Pd8AgZn2 (100) surface [C2/m], 13.1 Å thick layer; HSE06; mean density of states in a window of roughly ±0.2 eV centred on EF 0.440 states/eV per atom
Sc4RhAu2Ag [R-3m]; N12; mean density of states in a window of roughly ±0.2 eV centred on EF 0.851 states/eV per atom
Nb2Fe [I4/mcm]; TASK; mean density of states in a window of roughly ±0.2 eV centred on EF 0.898 states/eV per atom
Zr8Sn [I4/mmm], (110) surface, 6.8 Å film; HISS; mean density of states in a window of roughly ±0.2 eV centred on EF 1.567 states/eV per atom
La5InSe4 (100) surface [I4/m], 9.7 Å thick layer; HSE06; mean density of states in a window of roughly ±0.2 eV centred on EF 0.431 states/eV per atom
Fe4Ni5 [I4/mmm]; PBEsol; mean density of states in a window of roughly ±0.2 eV centred on EF 1.060 states/eV per atom; spin polarisation of the electronic states near the Fermi level -68.09 %; shear modulus (VRH average) 75.31 GPa; isotropic Young's modulus in the Voigt–Reuss–Hill (VRH) scheme 201.9 GPa; elastic modulus C11 320.1 GPa; elastic modulus C12 127.2 GPa
monoclinic MoTe2, 2D slab, number of layers: 2; LDA (remark: doubtful: the average over energy may be far from the value at the Fermi level itself, and can even change the other way); mean density of states in a window of roughly ±0.2 eV centred on EF 0.270 states/eV per atom
Sr3In4Ga2 (010) surface [C2/m], 7.3 Å thick layer; optB88-vdW; mean density of states in a window of roughly ±0.2 eV centred on EF 0.706 states/eV per atom
BaGaSnSb3 [P21/m], (010) surface, 6.7 Å film; r²SCAN; mean density of states in a window of roughly ±0.2 eV centred on EF 0.377 states/eV per atom
Ti3CN2 [Cmcm], (010) surface, 12.7 Å film; PBEsol; mean density of states in a window of roughly ±0.2 eV centred on EF 0.357 states/eV per atom
MgPt2Si2 [C2/m], (010) surface, 13.7 Å film; HSE06; mean density of states in a window of roughly ±0.2 eV centred on EF 0.259 states/eV per atom
Ti4GaGeN2 [P-6m2]; LDA; mean density of states in a window of roughly ±0.2 eV centred on EF 0.490 states/eV per atom
AuSnSb (001) surface [Pbca], 19.7 Å thick layer; r²SCAN; mean density of states in a window of roughly ±0.2 eV centred on EF 0.347 states/eV per atom
BaPd2P4 [I4/mmm]; rVV10; mean density of states in a window of roughly ±0.2 eV centred on EF 0.295 states/eV per atom
Fe7Ni3 [C2/m]; r²SCAN; mean density of states in a window of roughly ±0.2 eV centred on EF 0.751 states/eV per atom; spin polarisation of the electronic states near the Fermi level -65.88 %; largest on-site spin moment 2.782 μ_B
MoRuAl4 [Cmmm], (100) surface, 4.5 Å film; PBEsol; mean density of states in a window of roughly ±0.2 eV centred on EF 0.889 states/eV per atom